Simulation summary

Task: estimate the r2SCAN result for Rb2NaCmF6 (space group No. 87).
Answer: energy offset ΔE to the next same-spin valence band 0.00 eV and absolute VBM↑–VBM↓ separation 2.70 eV

Task: estimate the r2SCAN+U result for CoNiGeO4 (space group No. 74).
Answer: energy offset ΔE to the next same-spin valence band 0.06 eV

Task: estimate the r2SCAN+U+rVV10 result for MoTlCs2Br6 (space group No. 225).
Answer: energy offset ΔE to the next same-spin valence band 0.19 eV

Task: estimate the r2SCAN+U result for CoSr3Sb2O9 (space group No. 12).
Answer: energy offset ΔE to the next same-spin valence band 0.01 eV

Q: What does r2SCAN+U give for Ba2CmMoO6 (space group No. 2)?
A: The energy offset ΔE to the next same-spin valence band is 0.71 eV.

Task: estimate the r2SCAN result for FeLiRbSe2 (space group No. 119).
Answer: energy offset ΔE to the next same-spin valence band 0.04 eV

Q: What does r2SCAN give for HfAgGe2O7 (space group No. 5)?
A: The energy offset ΔE to the next same-spin valence band is 0.28 eV.

Q: What does r2SCAN+U give for V3CaO5 (space group No. 11)?
A: The energy offset ΔE to the next same-spin valence band is 0.00 eV.

Task: estimate the r2SCAN+U result for UYLi2F8 (space group No. 82).
Answer: energy offset ΔE to the next same-spin valence band 0.00 eV

Task: estimate the r2SCAN+U result for TiMnSr2O6 (space group No. 225).
Answer: energy offset ΔE to the next same-spin valence band 0.00 eV

Q: What does r2SCAN give for CuAgF5 (space group No. 2)?
A: The energy offset ΔE to the next same-spin valence band is 0.54 eV.

Task: estimate the r2SCAN+U result for MnKRbF4 (space group No. 107).
Answer: energy offset ΔE to the next same-spin valence band 0.20 eV

Task: estimate the r2SCAN+U+rVV10 result for Mn2K3Br2Cl5 (space group No. 139).
Answer: energy offset ΔE to the next same-spin valence band 0.00 eV

Q: What does r2SCAN give for ZrCrAgS4 (space group No. 10)?
A: The energy offset ΔE to the next same-spin valence band is 0.00 eV.

Task: estimate the r2SCAN result for Sc2CoIO8 (space group No. 65).
Answer: energy offset ΔE to the next same-spin valence band 0.21 eV

Q: What does r2SCAN+U+rVV10 give for AlMnCl5 (space group No. 15)?
A: The energy offset ΔE to the next same-spin valence band is 0.32 eV.

Task: estimate the r2SCAN result for CsCaPdF6 (space group Imma).
Answer: energy offset ΔE to the next same-spin valence band 0.84 eV

Q: What does r2SCAN+U give for NH5VSe2O7 (space group No. 11)?
A: The energy offset ΔE to the next same-spin valence band is 0.95 eV.

Q: What does r2SCAN+U give for CsHgNiF6 (space group Imma)?
A: The energy offset ΔE to the next same-spin valence band is 0.00 eV.

Q: What does r2SCAN give for Ba2YOsO6 (space group Fm-3m)?
A: The energy offset ΔE to the next same-spin valence band is 0.34 eV.

Task: estimate the r2SCAN result for CrGdOS2 (space group No. 12).
Answer: energy offset ΔE to the next same-spin valence band 0.69 eV

Q: What does r2SCAN+U give for brownmillerite-type Cr2Ca2O5?
A: The energy offset ΔE to the next same-spin valence band is 0.00 eV.

Task: estimate the r2SCAN+U result for IrFeAc2O8 (space group No. 2).
Answer: energy offset ΔE to the next same-spin valence band 0.01 eV

Task: estimate the r2SCAN result for SrCuF6 (space group P-1).
Answer: energy offset ΔE to the next same-spin valence band 0.36 eV

Q: What does r2SCAN+U give for FeMnNa2O4 (space group No. 10)?
A: The energy offset ΔE to the next same-spin valence band is 1.48 eV.

Q: What does r2SCAN+rVV10 give for In2MnSe2S2 (space group No. 5)?
A: The energy offset ΔE to the next same-spin valence band is 0.05 eV.

Q: What does r2SCAN give for Cs2PbPdF6 (space group Fm-3m)?
A: The energy offset ΔE to the next same-spin valence band is 0.44 eV.

Q: What does r2SCAN+U give for MnTi3V2P6O24 (space group No. 146)?
A: The energy offset ΔE to the next same-spin valence band is 0.00 eV and the absolute VBM↑–VBM↓ separation is 0.34 eV.

Q: What does r2SCAN+U give for SnMn3O8 (space group No. 3)?
A: The energy offset ΔE to the next same-spin valence band is 0.05 eV.

Q: What does r2SCAN give for MnP2S6 (space group No. 15)?
A: The energy offset ΔE to the next same-spin valence band is 0.09 eV.

Task: estimate the r2SCAN result for Gd2O6S (space group No. 15).
Answer: energy offset ΔE to the next same-spin valence band 0.00 eV

Task: estimate the r2SCAN result for GdTbCu2O4 (space group P-3m1).
Answer: energy offset ΔE to the next same-spin valence band 0.00 eV